Computed values

HSE06 predicts that CaPd2Sn (space group P4/mmm) has a softest optical mode frequency at q = 0 (negative if unstable) of 52.11 cm-1.
r2SCAN+D4 gives Rb$_2$AuAgTe$_2$ (space group No. 12) (remark: doubtful: it includes the strain energy of another functional's geometry) an enthalpy of formation of -0.7 eV atom⁻¹.
PBEsol predicts that RbMgBi (space group No. 129) has an enthalpy of formation of -0.5 eV atom⁻¹.
BLYP predicts that Zr2RhZn (space group Fm-3m) (remark: doubtful: it includes the strain energy of another functional's geometry) has an enthalpy of formation of -0.5 eV atom⁻¹.
LDA gives TeOS (space group No. 11) a calculated band-gap energy of 1.2 eV.
HSE06+D3 gives 1T-HfS2 (space group P-3m1) (at 2 GPa) a relative change in volume ΔV/V$_0$ of -6.549 %.
HSE12s gives In$_3$NPAs (space group No. 8) a calculated band-gap energy of 0.0 eV.
r2SCAN gives Cu$_3$VS$_3$Se (space group No. 160) an enthalpy of formation of -0.7 eV atom⁻¹.
DSH predicts that YOBr (space group No. 166) has a calculated min. direct gap of 6.590 eV.
PBEsol gives KIn$_2$F$_7$ (space group No. 65) a static k value of 11.
HSE06 gives SrYZn$_2$Ga$_2$ (space group No. 164) an enthalpy of formation of -0.5 eV atom⁻¹.
r2SCAN-L predicts that KVF$_2$Cl$_2$ (space group No. 123) has an enthalpy of formation of -2.4 eV atom⁻¹.
PBEsol gives TiGe (space group No. 63) a λ of 0.202 and a mean free path of electrons at 300 K of 8.425 nm.
SCAN predicts that Cu4TiTe4 (space group I-42m) has a calculated band-gap energy of 1.0 eV.
r2SCAN predicts that Li$_5$PS (space group No. 123) (+0.8% uniaxial deformation along [001]) has a static k value of 15.
HSE06 gives CdSnZn$_2$Te$_4$ (space group No. 12) (under biaxial strain of +2% in the (010) plane) a mean density of states in a window of roughly ±0.2 eV centred on E$_F$ of 0.122 states/eV per atom, a total energy per atom referenced to zero strain of 5.748 meV atom⁻¹ and a mean biaxial stress (tension positive) of 1.694 GPa.
PBEsol gives ordered Al$_{0.5}$In$_{0.5}$GaNAs (space group No. 6) a softest optical mode frequency at q = 0 (negative if unstable) of 70.57 cm-1.
HSE06+D3(BJ) gives CF$_5$NS$_2$ (space group No. 2) (at 3 gigapascals) a calculated band-gap energy of 4.5 eV.
PBEsol predicts that ordered CsSr$_{0.5}$Ca$_{0.5}$H$_3$ (space group No. 225) has a second-order elastic constant C$_{44}$ of 15.84 GPa, a Poisson's ratio ν$_H$ in the Hill approximation of 0.194, a polycrystalline longitudinal elastic wave velocity v$_l$ of 3.790 km s⁻¹, a transverse wave speed c$_T$ in a polycrystalline solid of 2.336 km s⁻¹ and a Θ$_D$ (elastic) of 281.1 K.
PBEsol predicts that CaCo$_2$SiGa (space group No. 107) has a mean density of states in a window of roughly ±0.2 eV centred on E$_F$ of 0.555 states/eV per atom, an arithmetic mean of the Voigt and Reuss shear moduli of 58.89 GPa, a Young's modulus (Voigt–Reuss–Hill average) of 149.2 GPa, a second-order elastic constant C$_{11}$ of 177.1 GPa, a second-order elastic constant C$_{12}$ of 77.44 GPa and a second-order elastic constant C$_{13}$ of 75.51 GPa.
PBEsol gives Cs$_2$GeCl$_5$Br (space group No. 107) (ε = +1.6% along [110], all other strain components zero) (remark: without LO-TO splitting) a highest optical phonon frequency at Γ of 296 cm-1.
PBEsol predicts that ordered Cd$_{0.6}$Hg$_{0.4}$S$_{0.6}$Se$_{0.4}$ (space group No. 160) has an arithmetic mean of the Voigt and Reuss shear moduli of 15.74 GPa, a Young's modulus (Voigt–Reuss–Hill average) of 43.22 GPa, a second-order elastic constant C$_{11}$ of 83.08 GPa, a second-order elastic constant C$_{12}$ of 46.08 GPa, a second-order elastic constant C$_{13}$ of 41.23 GPa and a second-order elastic constant C$_{33}$ of 88.58 GPa.
vdW-DF-cx gives Sr$_2$Pd$_3$Ge (space group No. 166) a mean density of states in a window of roughly ±0.2 eV centred on E$_F$ of 0.438 states/eV per atom.
r2SCAN gives CoPdNi$_2$ (space group No. 160) (under biaxial strain of -1.2% in the (0001) plane) a lattice constant a of 2.547 Å, a lattice constant c of 24.93 Å, a theoretical density of 10.05 g/cm3, a mean NN distance of 2.465 Å, a minimum first-shell coordination distance d$_{min}$ of Co of 2.436 Å and a maximum first-shell Co–neighbour separation r$_{max}$ of 2.547 Å.